Simulation summary

[r2SCAN] FeNi2 (P2/m), (001) face, film thickness 6.0 Å: work function = 5.07 eV
[LDA] W5Mo (Cmmm), (010) surface, 6.8 Å film: work function = 5.13 eV
[r2SCAN] delta-WN, (11-20) face, film thickness 5.7 Å: work function = 4.59 eV; vs lab value: WN (phase not stated): work function = 5 eV (capacitor top electrode material)
[r2SCAN+rVV10] Nb2Mo3 (C2/m), (100) face, film thickness 19.4 Å: work function = 4.11 eV
[AM05] NiPt (P-6m2), (11-20) face, film thickness 5.4 Å: work function = 4.77 eV
[PBEsol] GeO2, film, in (001) orientation,, around 7 angstroms thick, outermost germanium swapped out for niobium: work function = 2.93 eV
[PBEsol] α-WSi2, (110) face, film thickness 13.6 Å: work function = 4.41 eV; vs lab value: WSi2 (I4/mmm): work function = 4.7 eV (300 K)
[PBEsol] AgAl (R-3m), (11-20) face, film thickness 8.7 Å: work function = 4.45 eV
[LDA] GeSb2Se4 (R3m), free-standing 2D crystal, 2L (remark: doubtful): work function = 4.63 eV
[r2SCAN] rutile VO2, (100) face, film thickness 6.9 Å (remark: doubtful): work function = 5.73 eV; vs lab value: VO2 (P21/c): work function = 4.81 eV
[WC] PtNiSi2 (P4mm), (110) surface, 9.2 Å film: work function = 4.81 eV
[PBEsol] epsilon-Ag3Sn (Pmmn), (100) surface, 7.2 Å film: work function = 4.50 eV
[r2SCAN+D4] LaHg2 (P6/mmm), (11-20) face, film thickness 12.5 Å: work function = 3.90 eV
[PBE] TiCuAl2 (Imm2), (100) face, film thickness 6.8 Å: work function = 3.89 eV
[r2SCAN] Ir2NiSi6 (I4/mmm), (100) face, film thickness 7.9 Å: work function = 4.97 eV
[PBE] PdNiTe4 (C2/m), (010) face, film thickness 8.0 Å: work function = 4.69 eV
[PBE] beta-MoSi2, (0001) face, film thickness 11.0 Å: work function = 4.19 eV; vs lab value: MoSi2 (I4/mmm): work function = 4.73 eV
[WC] FeAs2 (Pnnm), (010) face, film thickness 12.0 Å: work function = 4.98 eV
[PBEsol] WMo2, film, in (010) orientation,, t_film ≈ 9 Å, surface ∥ parent {110}_cubic: work function = 4.79 eV
[PBEsol] Li2Ga (Cmcm), (010) face, film thickness 18.7 Å: work function = 3.67 eV
[PBEsol] In6Al, (100) film, about 12 Å thick, with Mg for the outermost In: work function = 3.34 eV
[LDA] RuFeBr6 (R3), sheet, 2 layers: work function = 5.90 eV
[r2SCAN] Co, film, in (001) orientation,, ca. 14 Å thick: work function = 4.41 eV
[rev-vdW-DF2] Ag3In (P-3m1), (10-10) face, film thickness 10.4 Å: work function = 4.37 eV